Relaxed structures from a DFT study of these cases:
- an O vacancy with added H near the interface of amorphous ZrO2 on amorphous SiO2
- an O vacancy near the interface of amorphous ZrO2 on amorphous SiO2

They can include metastable forms and reference structures, such as a clean host or a free molecule. Learned potentials proposed many of the starting structures, and made any amorphous part.

A periodic cell (HO150Si35Zr40, charge -1), relaxed in r2SCAN:
226
Lattice="11 0 0 0 11 0 0 0 24.5741" pbc="T T T"
O 6.238 6.116 0.05
Zr 7.965 7.389 0.114
Zr 3.313 10.68 0.234
Si 8.055 2.433 0.268
O 1.202 3.257 0.531
O 0.814 8.542 0.521
O 6.956 3.691 0.644
Zr 4.412 7.433 0.792
O 7.146 1.205 0.922
Zr 10.687 4.674 1.1
O 9.358 2.825 1.19
O 8.811 5.764 1.195
O 1.559 0.222 1.33
O 6.232 8.287 1.253
Zr 10.83 10.213 1.251
O 9.022 8.617 1.375
Zr 7.346 10.097 1.503
O 4.015 0.801 1.856
O 3.459 9.19 1.878
O 9.197 0.112 2.053
Zr 2.295 2.111 2.061
O 0.619 5.96 2.333
O 4.211 3.268 2.405
O 3.512 6.625 2.431
Zr 5.735 1.918 2.668
Zr 7.828 4.832 2.747
O 5.924 10.793 2.928
O 0.23 9.043 2.985
O 0.353 1.71 3.068
O 7.487 2.865 3.13
Zr 9.377 1.885 3.192
O 9.813 4.206 3.224
Zr 1.757 7.634 3.215
O 1.855 3.692 3.386
O 5.939 5.288 3.45
O 7.678 9.178 3.361
Zr 9.404 8.193 3.505
Zr 3.775 10.422 3.509
Zr 3.857 4.913 3.614
O 2.663 1.042 3.967
O 8.239 6.487 3.952
Zr 0.355 5.047 4.38
O 8.331 0.542 4.457
O 2.79 8.769 4.517
O 5.45 1.68 4.638
O 2.225 6.021 4.621
O 10.932 7.1 4.6
Zr 6.778 10.117 4.91
Zr 1.225 2.04 5.045
O 4.77 10.173 5.224
O 10.047 2.38 5.266
O 3.913 3.853 5.367
Zr 6.626 6.178 5.358
O 6.255 8.186 5.454
O 9.29 8.924 5.458
O 7.449 4.324 5.612
O 4.579 6.265 5.572
O 0.373 0.186 5.662
O 1.296 3.923 5.855
O 10.146 5.285 6.12
Zr 9.316 0.371 6.194
Zr 4.267 8.348 6.203
Zr 4.552 2.169 6.36
Zr 9.934 7.288 6.528
Zr 8.97 3.648 6.602
Zr 2.839 5.182 6.647
O 2.516 1.63 6.696
O 7.421 10.608 6.801
O 7.99 6.663 7.026
Zr 1.07 10.098 7.171
O 8.467 1.813 7.287
O 0.646 8.078 7.283
O 2.998 9.755 7.266
O 4.984 0.532 7.569
O 3.244 7.017 7.553
O 6.009 2.826 7.693
O 10.044 10.334 7.842
O 3.489 3.708 8.017
O 5.188 8.711 7.987
O 1.303 5.488 8.085
O 0.127 2.936 8.181
Zr 6.859 0.916 8.34
O 5.699 5.721 8.432
Zr 1.945 2.244 8.644
O 8.853 4.205 8.582
O 1.282 0.286 8.798
Zr 7.758 6.011 8.98
Zr 1.775 7.327 9.015
Zr 4.02 10.422 9.011
O 9.801 6.574 9.129
Zr 5.2 3.881 9.331
Zr 10.863 4.605 9.296
Zr 4.901 7.406 9.465
O 8.537 1.014 9.748
O 3.564 1.419 9.655
O 3.201 8.656 9.695
O 6.075 10.432 9.703
O 0.49 8.85 9.828
Zr 10.295 10.696 9.831
O 6.963 7.584 9.928
O 3.431 6.094 10.122
O 6.101 2.157 10.201
O 6.975 4.561 10.292
O 1.47 3.526 10.441
Zr 8.102 2.861 10.638
O 0.903 6.132 10.612
O 9.107 9.265 10.77
O 9.919 3.752 11.006
Zr 10.384 7.581 11.008
O 0.029 0.948 11.135
O 4.093 3.758 11.132
Zr 7.087 9.364 11.091
O 5.098 8.383 11.459
O 3.897 10.67 11.508
Zr 4.272 1.735 11.612
Zr 2.571 5.084 11.627
O 8.905 6.572 11.978
Zr 0.29 2.633 12.063
O 7.348 10.886 12.279
Si 4.208 9.37 12.411
O 8.084 2.376 12.538
O 2.456 1.994 12.59
O 0.412 7.765 12.683
O 5.592 1.687 13.07
O 7.255 8.191 13.096
Si 7.138 1.211 13.166
O 0.99 4.351 13.227
O 3.451 5.94 13.216
O 2.981 8.744 13.272
Si 8.371 7.017 13.412
O 5.255 9.78 13.623
O 0.332 1.839 13.924
Si 1.892 1.492 14.063
O 7.652 5.838 14.242
Si 0.088 7.609 14.247
Si 6.203 8.666 14.295
O 2.145 10.937 14.265
O 9.468 7.763 14.355
O 9.621 4.198 14.48
Si 4.297 6.087 14.574
O 5.37 7.329 14.594
Si 2.36 9.403 14.634
O 7.59 0.891 14.677
Si 0.214 4.609 14.669
O 5.009 4.644 14.821
O 0.449 6.188 14.901
O 0.95 8.728 15.034
O 2.727 2.302 15.166
Si 8.343 4.807 15.293
O 7.138 9.337 15.427
O 7.184 3.834 15.914
O 3.365 9.326 15.914
Si 7.65 10.839 15.877
O 3.478 6.385 15.964
O 0.603 3.936 16.09
Si 5.575 3.982 16.193
O 8.995 5.644 16.504
O 9.125 10.905 16.541
O 4.856 2.575 16.581
Si 3.307 2.1 16.661
O 6.604 0.294 17.002
O 3.031 0.586 17.127
O 0.202 1.501 17.079
Si 0.774 3.008 17.405
O 5.149 4.986 17.415
Si 4.245 6.346 17.402
Si 3.339 10.031 17.382
O 5.317 7.546 17.638
Si 9.924 0.71 17.707
O 2.383 2.983 17.662
Si 8.872 5.817 18.096
O 4.679 10.059 18.242
O 2.372 9.153 18.339
O 7.651 6.764 18.433
Si 6.171 10.592 18.373
O 9.03 1.827 18.487
O 10.203 6.538 18.642
O 3.159 6.566 18.581
O 7.012 9.246 18.738
O 0.021 3.481 18.766
O 8.601 4.393 18.769
Si 6.452 7.722 18.791
O 10.367 10.615 18.812
Si 9.493 3.168 19.316
Si 2.596 7.897 19.353
O 6.32 0.686 19.519
O 1.173 7.56 19.948
Si 10.623 7.217 20.036
O 5.915 7.274 20.256
Si 9.902 10.2 20.307
O 9.805 8.583 20.362
O 3.567 8.256 20.624
H 7.14 3.899 20.741
O 8.524 10.887 20.744
O 9.323 3.003 20.914
Si 7.037 0.484 20.951
O 10.398 6.146 21.24
O 0.029 10.76 21.327
Si 4.742 7.397 21.36
O 6.923 1.838 21.747
O 6.185 10.321 21.69
Si 7.893 3.215 21.832
O 4.116 5.971 21.823
O 0.946 7.559 22.7
O 5.415 8.111 22.699
Si 0.404 0.235 22.808
O 0.932 1.774 22.804
O 2.511 3.959 22.837
O 7.564 4.644 22.827
Si 10.619 6.568 22.792
Si 3.738 5.009 23.097
Si 6.087 9.578 23.09
O 1.71 10.224 23.204
O 8.543 2.497 23.34
O 9.302 7.351 23.275
O 5.033 4.071 23.416
Si 1.912 2.715 23.692
Si 1.609 8.595 23.711
O 10.902 5.377 23.846
O 7.477 9.376 23.911
Si 6.437 4.644 23.954
O 3.193 8.553 24.042
O 10.355 10.901 23.963
O 5.173 10.398 24.144
O 3.034 1.748 24.351
O 3.471 5.935 24.376

A periodic cell (HO150Si35Zr40, charge -1), relaxed in r2SCAN:
226
Lattice="11 0 0 0 11 0 0 0 24.5741" pbc="T T T"
O 7.023 3.714 0.064
Zr 8.048 7.388 0.093
Si 7.985 2.398 0.179
Zr 3.28 10.791 0.24
O 0.724 8.739 0.523
O 1.198 3.285 0.561
O 7.026 1.284 0.933
Zr 4.325 7.606 0.907
O 9.295 2.831 1.073
Zr 10.601 4.676 1.153
O 6.241 8.018 1.236
O 1.599 0.305 1.288
Zr 10.773 10.402 1.341
O 9.023 8.755 1.401
O 8.716 5.885 1.492
Zr 7.241 10.107 1.491
O 3.965 0.903 1.898
O 9.009 0.171 2.038
O 3.362 9.264 1.958
Zr 2.224 2.154 2.111
O 0.635 5.929 2.31
O 4.166 3.387 2.533
O 3.452 6.711 2.512
Zr 5.665 1.978 2.741
O 0.193 1.54 2.975
O 7.38 3.054 3.009
O 0.202 9.171 3.01
O 5.831 10.813 2.967
Zr 9.258 1.939 3.152
O 9.815 4.174 3.247
Zr 7.874 5.037 3.201
Zr 1.68 7.707 3.268
O 7.521 9.133 3.326
Zr 9.34 8.302 3.438
O 1.612 3.569 3.464
Zr 3.722 10.483 3.56
Zr 3.956 5.072 3.726
O 5.948 5.503 3.693
O 2.56 1.057 3.985
O 8.189 0.63 4.425
Zr 0.37 5.057 4.389
O 8.348 6.665 4.374
O 10.932 7.17 4.482
O 2.731 8.81 4.58
O 5.372 1.722 4.688
O 2.199 6.033 4.66
Zr 6.708 10.112 4.913
Zr 1.144 2.042 5.078
O 10.002 2.381 5.251
O 4.707 10.207 5.288
O 3.865 3.88 5.4
O 9.235 9.122 5.36
O 7.62 4.422 5.528
O 6.176 8.18 5.541
O 0.297 0.192 5.703
O 4.48 6.299 5.681
Zr 6.542 6.21 5.799
O 1.255 3.929 5.898
O 10.173 5.354 6.107
Zr 9.223 0.389 6.152
Zr 9.843 7.365 6.328
Zr 4.158 8.4 6.256
Zr 4.472 2.197 6.438
O 2.424 1.636 6.727
Zr 9.067 3.669 6.675
Zr 2.776 5.183 6.692
O 7.316 10.676 6.783
O 8.065 6.802 7.165
O 0.504 8.105 7.219
O 8.414 1.857 7.275
Zr 0.916 10.154 7.266
O 2.842 9.724 7.449
O 3.211 7.032 7.608
O 4.903 0.563 7.658
O 5.944 2.888 7.704
O 9.88 10.37 7.851
O 3.446 3.697 8.041
O 5.127 8.766 8.012
O 1.264 5.536 8.107
O 0.063 3.046 8.155
O 5.861 5.769 8.196
Zr 6.798 0.99 8.357
O 8.833 4.259 8.617
Zr 1.872 2.27 8.685
O 1.012 0.427 8.829
Zr 1.679 7.432 8.921
Zr 7.825 6.064 9.099
Zr 4.035 10.372 9.117
O 9.849 6.55 9.324
Zr 5.133 4.018 9.391
Zr 10.87 4.648 9.377
Zr 4.91 7.38 9.459
O 3.417 1.327 9.681
O 8.458 1.131 9.78
O 3.196 8.525 9.795
O 0.442 8.953 9.759
O 6.097 10.464 9.75
O 6.945 7.637 9.926
Zr 10.159 10.803 9.855
O 3.819 5.792 10.068
O 6.013 2.228 10.203
O 6.901 4.652 10.341
O 1.418 3.556 10.447
O 1.099 6.262 10.606
Zr 8.014 2.918 10.747
O 9.088 9.304 10.822
Zr 10.425 7.663 11.043
O 9.858 3.79 11.067
O 10.872 0.996 11.226
O 4.047 3.676 11.212
Zr 7.063 9.364 11.173
O 5.112 8.33 11.468
O 3.927 10.596 11.477
Zr 4.247 1.69 11.607
Zr 2.657 5.113 11.69
O 8.887 6.658 11.947
Zr 0.266 2.676 12.114
Si 4.19 9.299 12.411
O 7.356 10.881 12.359
O 2.391 1.922 12.503
O 7.968 2.39 12.624
O 0.411 7.679 12.722
O 5.513 1.596 13.105
O 1.138 4.384 13.226
O 3.536 5.943 13.243
O 7.226 8.171 13.169
O 2.889 8.722 13.177
Si 7.069 1.184 13.266
Si 8.366 7.007 13.419
O 5.208 9.695 13.649
Si 1.918 1.485 14.023
O 0.363 1.888 13.963
O 7.737 5.777 14.228
O 2.147 10.931 14.218
Si 0.07 7.58 14.287
O 9.797 4.247 14.415
O 9.459 7.716 14.388
Si 6.169 8.619 14.385
Si 2.274 9.378 14.546
O 5.206 4.528 14.578
Si 4.395 5.943 14.647
Si 0.375 4.627 14.687
O 5.372 7.277 14.718
O 7.474 0.858 14.789
O 2.843 2.319 15.029
O 0.542 6.206 14.968
O 0.831 8.811 14.976
Si 8.482 4.746 15.247
O 7.107 9.338 15.496
O 7.414 3.608 15.655
O 3.242 9.166 15.804
Si 5.826 3.915 15.971
O 3.556 5.977 16.023
Si 7.738 10.795 15.957
O 0.729 3.876 16.072
O 5.053 2.53 16.389
O 9.309 10.875 16.39
Si 3.515 2.081 16.487
O 9.03 5.53 16.555
O 3.302 0.549 16.876
O 0.39 1.389 17.058
O 5.658 5.014 17.087
Si 3.404 9.989 17.186
O 6.995 0.194 17.327
Si 0.98 2.904 17.343
Si 10.06 0.631 17.625
O 2.58 2.871 17.555
Si 4.188 5.946 17.603
O 4.893 9.753 17.666
O 5.231 7.194 17.99
Si 8.967 5.751 18.153
O 2.84 6.868 18.238
O 2.407 9.496 18.345
O 9.198 1.801 18.379
Si 6.186 10.293 18.383
H 3.881 4.854 18.544
O 7.722 6.583 18.635
O 0.254 3.385 18.721
O 10.283 6.559 18.651
O 10.345 10.553 18.804
O 8.815 4.329 18.89
O 6.966 8.98 18.892
Si 6.439 7.437 18.979
Si 9.737 3.075 19.234
Si 2.56 8.092 19.189
O 5.883 0.233 19.657
Si 10.686 7.295 20.032
O 1.164 7.886 19.968
Si 9.814 10.189 20.294
O 3.675 8.387 20.382
O 9.749 8.58 20.412
O 5.982 7.091 20.51
O 8.347 10.789 20.61
Si 6.919 0.496 20.854
O 9.614 2.832 20.851
O 7.115 2.083 21.007
O 10.532 6.2 21.244
Si 4.678 7.559 21.338
O 10.819 10.883 21.375
Si 8.298 2.838 21.803
O 3.844 6.302 21.935
O 7.765 4.318 22.179
O 6.236 10.945 22.21
O 5.293 8.489 22.56
Si 0.369 0.345 22.811
O 0.952 1.879 22.792
Si 10.678 6.594 22.808
O 1.051 7.507 22.819
O 5.163 4.246 22.875
O 2.553 4.118 22.975
Si 3.828 5.153 23.08
O 1.666 10.298 23.137
O 8.505 2.061 23.235
Si 6.077 9.733 23.233
Si 6.661 4.638 23.333
O 9.431 7.475 23.293
Si 1.94 2.806 23.708
Si 1.552 8.706 23.738
O 6.76 6.17 23.76
O 10.758 5.362 23.877
O 10.389 0.079 24.043
O 7.48 9.369 23.969
O 3.135 8.663 24.097
O 3.087 1.804 24.276
O 3.884 5.915 24.505
O 5.257 10.268 24.556

A periodic cell (HO150Si35Zr40, charge -1), relaxed in r2SCAN:
226
Lattice="11 0 0 0 11 0 0 0 24.5741" pbc="T T T"
Zr 8.051 7.347 0.113
Si 8.12 2.382 0.242
O 7.087 3.644 0.153
Zr 3.317 10.76 0.232
O 0.803 8.664 0.541
O 1.236 3.303 0.567
O 7.148 1.23 0.932
Zr 4.355 7.558 0.857
O 9.378 2.831 1.199
Zr 10.645 4.669 1.17
O 6.256 8.044 1.207
O 1.615 0.288 1.303
Zr 10.823 10.333 1.306
O 9.063 8.733 1.377
O 8.754 5.887 1.536
Zr 7.314 10.096 1.465
O 4.017 0.869 1.882
O 3.426 9.247 1.915
O 9.111 0.135 2.067
Zr 2.289 2.15 2.094
O 0.667 5.931 2.321
O 4.229 3.354 2.5
O 3.482 6.673 2.475
Zr 5.726 1.948 2.725
O 5.89 10.788 2.941
O 0.28 1.607 3.035
O 7.436 3.008 3.04
O 0.232 9.132 3.002
Zr 9.321 1.916 3.19
Zr 7.902 4.999 3.224
Zr 1.712 7.68 3.242
O 9.86 4.178 3.298
O 7.559 9.092 3.295
O 1.741 3.616 3.449
Zr 9.371 8.259 3.417
Zr 3.77 10.461 3.534
Zr 3.946 5.022 3.702
O 5.964 5.453 3.69
O 2.627 1.048 3.98
O 8.217 0.593 4.424
Zr 0.405 5.056 4.401
O 8.367 6.641 4.39
O 10.954 7.149 4.489
O 2.767 8.797 4.547
O 5.401 1.699 4.663
O 2.231 6.032 4.659
Zr 6.755 10.064 4.89
Zr 1.178 2.025 5.045
O 10.024 2.346 5.271
O 9.241 9.095 5.337
O 4.754 10.176 5.26
O 3.897 3.865 5.401
O 7.646 4.393 5.526
O 6.2 8.144 5.528
O 0.316 0.17 5.666
O 4.492 6.282 5.675
Zr 6.544 6.173 5.779
O 1.28 3.906 5.892
O 10.197 5.334 6.129
Zr 9.239 0.364 6.151
Zr 4.178 8.374 6.232
Zr 9.836 7.342 6.316
Zr 4.486 2.161 6.404
O 2.442 1.604 6.707
Zr 9.091 3.638 6.672
Zr 2.8 5.162 6.691
O 7.332 10.636 6.776
O 8.062 6.769 7.16
O 0.511 8.063 7.213
Zr 0.939 10.112 7.207
O 8.41 1.831 7.261
O 2.864 9.701 7.402
O 4.901 0.53 7.635
O 3.205 7.014 7.594
O 5.944 2.853 7.68
O 9.905 10.31 7.816
O 3.445 3.664 8.031
O 5.13 8.727 8.004
O 0.053 3.015 8.141
O 1.281 5.493 8.129
O 5.837 5.731 8.187
Zr 6.795 0.949 8.333
Zr 1.868 2.231 8.645
O 8.817 4.21 8.622
O 1.033 0.374 8.775
Zr 1.67 7.393 8.917
Zr 7.81 6.029 9.078
Zr 4.017 10.348 9.088
Zr 5.127 3.966 9.367
Zr 10.857 4.614 9.373
O 9.825 6.499 9.353
Zr 4.889 7.342 9.444
O 8.466 1.074 9.744
O 3.411 1.312 9.669
O 6.065 10.434 9.734
O 3.18 8.504 9.769
O 0.435 8.902 9.762
Zr 10.167 10.735 9.819
O 6.928 7.583 9.936
O 3.766 5.768 10.06
O 6.015 2.192 10.169
O 6.885 4.622 10.324
O 1.421 3.515 10.435
O 1.074 6.23 10.636
Zr 8.016 2.892 10.67
O 9.068 9.242 10.779
O 9.866 3.726 11.034
Zr 10.428 7.635 11.074
Zr 7.052 9.34 11.139
O 10.925 0.912 11.172
O 4.04 3.639 11.192
O 5.085 8.303 11.449
O 3.855 10.568 11.455
Zr 4.211 1.657 11.605
Zr 2.599 5.04 11.634
Zr 0.249 2.597 12.083
O 8.966 6.593 12.056
O 7.387 10.887 12.273
Si 4.178 9.288 12.387
O 2.395 1.917 12.573
O 7.97 2.403 12.557
O 0.406 7.857 12.749
O 5.529 1.583 13.06
O 7.265 8.181 13.123
Si 7.094 1.18 13.183
O 0.986 4.331 13.182
O 3.45 5.902 13.214
O 2.963 8.695 13.275
Si 8.396 7.03 13.483
O 5.254 9.744 13.552
O 0.296 1.827 13.932
Si 1.854 1.455 14.072
O 2.076 10.892 14.237
O 7.666 5.87 14.328
Si 0.088 7.614 14.309
Si 6.175 8.644 14.293
O 9.597 4.198 14.436
O 9.474 7.788 14.436
Si 0.199 4.579 14.635
Si 4.288 6.058 14.585
O 5.341 7.309 14.564
Si 2.353 9.376 14.635
O 7.556 0.859 14.687
O 5.01 4.626 14.839
O 0.452 6.157 14.86
O 2.732 2.267 15.134
O 0.982 8.682 15.121
Si 8.366 4.797 15.34
O 7.062 9.32 15.447
O 3.409 9.344 15.864
Si 7.672 10.792 15.88
O 7.182 3.847 15.957
O 0.597 3.865 16.011
O 3.475 6.378 15.97
Si 5.568 3.974 16.226
O 9.193 10.728 16.422
O 9.109 5.566 16.54
O 4.812 2.585 16.605
Si 3.252 2.117 16.664
O 0.257 1.386 16.947
O 6.704 0.296 17.054
O 3.011 0.591 17.111
Si 3.335 10.044 17.331
Si 0.661 2.943 17.363
O 5.134 4.983 17.439
Si 4.238 6.345 17.415
Si 9.96 0.622 17.567
O 2.289 2.972 17.644
O 5.32 7.532 17.655
Si 8.979 5.901 18.116
O 4.691 10.047 18.146
O 8.963 1.725 18.153
O 7.74 6.895 18.286
O 2.358 9.16 18.269
Si 6.159 10.592 18.379
O 10.758 3.373 18.6
O 3.136 6.582 18.576
O 10.294 6.695 18.625
Si 6.489 7.716 18.774
O 6.981 9.261 18.807
O 10.37 10.619 18.786
O 8.671 4.616 18.964
Si 9.092 3.038 19.214
Si 2.622 7.946 19.32
O 6.163 0.644 19.578
H 7.644 2.787 19.564
O 1.244 7.651 20.038
Si 10.691 7.285 20.063
O 5.979 7.22 20.247
Si 9.903 10.25 20.287
O 9.865 8.638 20.428
O 3.675 8.372 20.5
O 8.466 10.857 20.684
O 9.568 2.776 20.846
Si 7.007 0.49 20.93
O 10.462 6.196 21.258
Si 4.769 7.474 21.301
O 10.966 10.888 21.34
O 7.061 1.892 21.68
O 4.016 6.122 21.788
Si 8.379 2.808 21.923
O 6.154 10.504 21.881
O 7.791 4.292 22.261
O 5.383 8.21 22.643
Si 0.419 0.321 22.809
O 0.989 1.85 22.832
Si 10.661 6.582 22.816
O 1.041 7.495 22.802
O 2.583 4.072 22.93
O 5.195 4.133 22.985
Si 3.878 5.078 23.034
Si 6.097 9.584 23.169
O 1.716 10.274 23.163
O 9.418 7.463 23.306
O 8.843 2.187 23.383
Si 6.692 4.55 23.42
Si 1.968 2.795 23.719
Si 1.593 8.666 23.729
O 10.769 5.364 23.898
O 6.755 6.077 23.881
O 7.504 9.343 23.947
O 10.415 10.977 24.005
O 3.178 8.624 24.061
O 3.107 1.81 24.335
O 3.851 5.918 24.412
O 5.261 10.282 24.395

A periodic cell (HO150Si35Zr40, charge +1), relaxed in r2SCAN:
226
Lattice="11 0 0 0 11 0 0 0 24.5741" pbc="T T T"
O 7.062 3.717 0.015
Zr 8.076 7.369 0.139
Si 7.997 2.388 0.194
Zr 3.302 10.779 0.24
O 1.254 3.29 0.546
O 0.787 8.737 0.54
O 7.021 1.274 0.886
Zr 4.336 7.583 0.923
O 9.318 2.809 1.051
O 1.61 0.323 1.243
Zr 10.629 4.644 1.182
O 6.257 8 1.211
O 9.045 8.75 1.4
Zr 10.794 10.408 1.351
O 8.72 5.864 1.501
Zr 7.256 10.102 1.493
O 3.974 0.894 1.888
O 3.394 9.266 1.931
O 9.007 0.17 2.008
Zr 2.236 2.147 2.116
O 0.636 5.921 2.31
O 4.155 3.376 2.53
O 3.439 6.695 2.499
Zr 5.66 1.971 2.744
O 0.187 1.497 2.945
O 7.386 3.037 2.966
O 0.205 9.174 3.007
O 5.844 10.806 2.954
Zr 9.26 1.922 3.156
O 9.82 4.151 3.239
Zr 7.875 5.02 3.227
Zr 1.666 7.693 3.263
O 7.517 9.105 3.305
Zr 9.344 8.292 3.439
O 1.58 3.547 3.452
Zr 3.73 10.471 3.554
Zr 3.954 5.063 3.73
O 5.945 5.491 3.684
O 2.558 1.042 3.971
O 8.187 0.608 4.406
Zr 0.363 5.045 4.4
O 8.359 6.657 4.379
O 10.93 7.163 4.477
O 2.735 8.799 4.557
O 5.362 1.715 4.676
O 2.19 6.018 4.653
Zr 6.713 10.079 4.903
Zr 1.135 2.022 5.065
O 9.997 2.364 5.235
O 9.218 9.115 5.346
O 4.714 10.188 5.275
O 3.846 3.864 5.387
O 7.628 4.407 5.499
O 6.169 8.152 5.528
O 0.285 0.173 5.672
O 4.468 6.278 5.668
Zr 6.528 6.188 5.803
O 1.245 3.912 5.896
Zr 9.215 0.368 6.14
O 10.167 5.344 6.115
Zr 4.149 8.379 6.24
Zr 9.825 7.354 6.32
Zr 4.457 2.183 6.426
O 2.408 1.61 6.706
Zr 9.065 3.644 6.668
Zr 2.763 5.169 6.689
O 7.309 10.651 6.77
O 8.052 6.788 7.157
O 0.492 8.079 7.213
Zr 0.909 10.128 7.226
O 8.399 1.838 7.255
O 2.835 9.705 7.421
O 4.888 0.546 7.634
O 3.188 7.022 7.589
O 5.933 2.873 7.682
O 9.875 10.33 7.821
O 3.428 3.671 8.02
O 5.116 8.744 8.002
O 0.03 3.029 8.132
O 1.255 5.514 8.124
O 5.836 5.754 8.167
Zr 6.782 0.964 8.333
Zr 1.843 2.244 8.647
O 8.801 4.229 8.611
O 0.997 0.397 8.791
Zr 1.664 7.415 8.917
Zr 7.799 6.045 9.078
Zr 4.005 10.357 9.086
Zr 5.116 3.99 9.358
Zr 10.837 4.63 9.363
O 9.808 6.514 9.361
Zr 4.893 7.362 9.443
O 3.391 1.315 9.651
O 6.068 10.45 9.735
O 8.443 1.097 9.756
O 3.182 8.509 9.782
O 0.421 8.92 9.758
Zr 10.144 10.757 9.823
O 6.931 7.606 9.935
O 3.771 5.777 10.039
O 5.993 2.205 10.174
O 6.869 4.637 10.32
O 1.401 3.534 10.425
O 1.069 6.252 10.628
Zr 7.994 2.906 10.689
O 9.062 9.264 10.795
O 9.846 3.745 11.039
Zr 10.412 7.65 11.068
Zr 7.049 9.365 11.141
O 10.886 0.929 11.197
O 4.02 3.65 11.173
O 3.87 10.579 11.44
O 5.104 8.313 11.45
Zr 4.219 1.669 11.57
Zr 2.602 5.066 11.607
Zr 0.241 2.619 12.065
O 8.95 6.618 12.076
O 7.364 10.886 12.337
Si 4.175 9.292 12.365
O 2.378 1.907 12.516
O 7.938 2.417 12.58
O 0.382 7.844 12.755
O 5.491 1.599 13.072
Si 7.053 1.201 13.207
O 1.016 4.357 13.168
O 3.487 5.916 13.184
O 7.258 8.203 13.167
O 2.93 8.68 13.196
Si 8.388 7.05 13.504
O 5.212 9.742 13.572
O 0.316 1.87 13.942
Si 1.86 1.436 14.005
O 2.038 10.871 14.189
Si 0.065 7.614 14.311
Si 6.159 8.673 14.318
O 7.704 5.868 14.367
O 9.645 4.169 14.464
O 9.458 7.804 14.473
Si 0.242 4.588 14.609
Si 4.318 6.053 14.552
O 5.355 7.317 14.611
Si 2.321 9.351 14.552
O 7.473 0.929 14.748
O 5.061 4.621 14.787
O 0.429 6.162 14.883
O 2.785 2.203 15.072
O 0.966 8.683 15.11
Si 8.398 4.764 15.332
O 7.033 9.391 15.484
O 3.403 9.288 15.759
O 7.218 3.806 15.938
O 3.468 6.298 15.935
Si 7.661 10.854 15.911
O 0.704 3.888 15.993
Si 5.601 3.922 16.147
O 9.2 10.897 16.449
O 4.941 2.469 16.473
Si 3.387 2.018 16.553
O 9.111 5.449 16.615
O 0.295 1.451 17.043
O 3.084 0.526 17.068
O 6.818 0.292 17.221
Si 3.34 9.955 17.224
Si 0.898 2.963 17.286
O 5.085 4.846 17.407
Si 4.208 6.229 17.38
Si 10.001 0.664 17.632
O 2.496 2.932 17.561
O 5.324 7.383 17.634
O 4.734 9.873 17.974
Si 8.925 5.736 18.178
O 2.338 9.107 18.167
O 9.131 1.819 18.425
O 7.63 6.597 18.444
Si 6.157 10.402 18.364
O 3.105 6.513 18.536
O 0.155 3.499 18.64
O 10.203 6.543 18.72
Si 6.43 7.552 18.8
O 6.993 9.083 18.798
O 10.37 10.595 18.797
O 8.689 4.348 18.991
Si 9.695 3.119 19.219
Si 2.589 7.903 19.233
O 6.017 0.358 19.666
O 1.211 7.615 19.961
Si 10.673 7.232 20.094
O 5.882 7.125 20.266
Si 9.938 10.21 20.306
O 3.635 8.406 20.384
O 9.861 8.607 20.429
H 6.55 2.66 20.517
O 8.468 10.833 20.676
O 9.676 2.84 20.846
Si 7.017 0.411 20.896
O 7.178 2.12 21.022
O 10.471 6.167 21.305
Si 4.699 7.574 21.282
O 10.945 10.911 21.352
Si 8.466 2.929 21.884
O 3.917 6.299 21.894
O 7.802 4.352 22.142
O 6.31 10.981 22.242
O 5.393 8.524 22.421
Si 0.44 0.337 22.83
O 0.99 1.88 22.797
O 5.222 4.243 22.789
O 1.06 7.491 22.822
O 2.609 4.109 22.941
Si 10.679 6.588 22.864
Si 3.877 5.146 23.049
O 1.722 10.276 23.139
O 8.534 2.048 23.219
Si 6.123 9.715 23.238
Si 6.687 4.667 23.323
O 9.453 7.497 23.329
Si 1.999 2.801 23.703
O 6.786 6.196 23.707
Si 1.596 8.68 23.747
O 10.75 5.336 23.896
O 10.417 0.047 24.015
O 7.517 9.357 23.96
O 3.189 8.613 24.061
O 3.15 1.787 24.229
O 3.959 5.89 24.473
O 5.274 10.244 24.521
